Calculated properties

r2SCAN meta-GGA predicts that Mg2Ge2As3P [C2] has a C46 of 3.1 GPa.

r2SCAN meta-GGA gives tin(II) oxide [P212121] a C44 of 20.9 GPa, a C55 of 8.7 GPa and a C66 of 27.9 GPa.

r2SCAN+rVV10 and r2SCAN gives CdZnSe2 [Pmn21] a C44 of 17.7 GPa, a C55 of 16.7 GPa and a C66 of 19.0 GPa.

r2SCAN meta-GGA gives NaPt2Se3 [P63mc] a C11 of 96.1 GPa, a C12 of 35.7 GPa, a C13 of 21.1 GPa, a C33 of 34.1 GPa and a C44 of 8.9 GPa.